crystal, symmetry, system, method, remark, result
Sc-Pt-Ni compound ScPtNi2, P4/mmm, external pressure of 10 GPa, PBEsol, without LO-TO splitting, highest zone-center phonon frequency 299 cm⁻¹
Ti-Cu compound TiCu5, Cmmm, -, r2SCAN+SOC, -, volume 12 Å³ per atom
La2Rh4NiPtB2, I4/mmm, -, PET-OMat-S (machine-learned potential), -, volume 16 Å³ per atom
In3Al4Sb7, R3m, -, PBEsol, -, hole mass (harmonic mean over directions) 0.092 m_e; shear modulus (Hill average) 25.10 GPa; Young's modulus (Hill average) 64.25 GPa; elastic constant C11 86.45 GPa; elastic constant C12 31.86 GPa